YZn2In [Cmcm] / r²SCAN / mean density of states in a window of roughly ±0.2 eV centred on E_F 0.313 states/eV per atom
Bi2Te3-type In2Te3 [R-3m, no. 166], +2.25% uniaxial strain parallel to [11-20] / r2SCAN+rVV10 / mean density of states in a window of roughly ±0.2 eV centred on E_F 0.229 states/eV per atom
RuBaN3 [Cmcm, no. 63], cell parameters taken from CaRuN3 / GGA-PBEsol / mean density of states in a window of roughly ±0.2 eV centred on E_F 0.336 states/eV per atom
Nb2Ti2CN [P3m1, no. 156] / GGA-PBEsol / mean density of states in a window of roughly ±0.2 eV centred on E_F 0.729 states/eV per atom
TlPtBiO6 [P312] / SOGGA / mean density of states in a window of roughly ±0.2 eV centred on E_F 0.182 states/eV per atom
Ir4B [R-3m, no. 166] / HSE / mean density of states in a window of roughly ±0.2 eV centred on E_F 0.579 states/eV per atom
Mn2Zn2N [P4/mmm], on the lattice of Mn2Cu2N / GGA-PBEsol / mean density of states in a window of roughly ±0.2 eV centred on E_F 0.583 states/eV per atom / spin polarization around the Fermi energy -13.69 % / max. atomic spin moment m_s 3.099 μ_B / MCA energy (positive for easy-axis anisotropy) 0.078 meV/atom / magnetocrystalline anisotropy energy density (positive for an easy axis) 1.123 MJ/m³ / orbital moment of the most magnetic element 0.019 μ_B
Nb2Ag2SeS5 [Cm, no. 8], at 3 GPa / OFR2 (remark: doubtful: the average over energy may be far from the value at the Fermi level itself, and can even change the other way) / mean density of states in a window of roughly ±0.2 eV centred on E_F 0.473 states/eV per atom